Computed values

transition-state theory on PBEsol with r²SCAN+rVV10's prefactor predicts that isolated Mo_ad on Ag(111) (biaxial tension, ε = 1.5%) (remark: not checked against measurements; only a scale, as the barrier is under 3 kT) has a Γ_hop per path in the easiest direction at 25 °C of 2.8e+11 s⁻¹, a Γ_hop per path in the easiest direction at 100 °C of 3.8e+11 s⁻¹, a Γ_hop per path in the easiest direction at 250 °C of 5.2e+11 s⁻¹ and a Γ_hop per path in the easiest direction at 400 °C of 6.3e+11 s⁻¹.
transition-state theory on RPBE with r²SCAN+rVV10's prefactor gives a single Re adatom on Ir(111) (remark: the same calculation in r2SCAN+rVV10 missed its lab check on barriers) a Γ_hop per path in the easiest direction at 25 °C of 5.9 s⁻¹, a Γ_hop per path in the easiest direction at 100 °C of 1500 s⁻¹, a Γ_hop per path in the easiest direction at 250 °C of 800000 s⁻¹ and a Γ_hop per path in the easiest direction at 400 °C of 2.6e+07 s⁻¹.
transition-state theory on RPBE with r²SCAN+rVV10's prefactor predicts that a single Y adatom on TiN(111), with a full layer of O in the places of the next N (remark: the same calculation in r2SCAN+rVV10 missed its lab check on barriers; an idealized termination) has a Γ_hop per path in the easiest direction at 25 °C of 0.13 s⁻¹, a Γ_hop per path in the easiest direction at 100 °C of 74 s⁻¹, a Γ_hop per path in the easiest direction at 250 °C of 100000 s⁻¹ and a Γ_hop per path in the easiest direction at 400 °C of 5.4e+06 s⁻¹.
transition-state theory on r²SCAN+rVV10 gives an isolated Ga adatom on single-layer WSe2 (remark: this method missed its lab check on barriers; only a scale, as the barrier is under 3 kT) a Γ_hop per path in the easiest direction at 250 °C of 8.2e+10 s⁻¹ and a Γ_hop per path in the easiest direction at 400 °C of 1.6e+11 s⁻¹.
transition-state theory on PBEsol predicts that a single Cu adatom on Pt(111) under 1.5% of biaxial tension (remark: not checked against measurements) has a Γ_hop per path in the easiest direction at 25 °C of 1e+09 s⁻¹, a Γ_hop per path in the easiest direction at 100 °C of 4.9e+09 s⁻¹, a Γ_hop per path in the easiest direction at 250 °C of 2.9e+10 s⁻¹ and a Γ_hop per path in the easiest direction at 400 °C of 8e+10 s⁻¹.
transition-state theory on r²SCAN+rVV10 gives a single Hf adatom on the Rh(100) surface (remark: this method missed its lab check on barriers; the program warned about an electronic state) a Γ_hop per path in the easiest direction at 25 °C of 1.7e-05 s⁻¹, a Γ_hop per path in the easiest direction at 100 °C of 0.044 s⁻¹, a Γ_hop per path in the easiest direction at 250 °C of 350 s⁻¹ and a Γ_hop per path in the easiest direction at 400 °C of 50000 s⁻¹.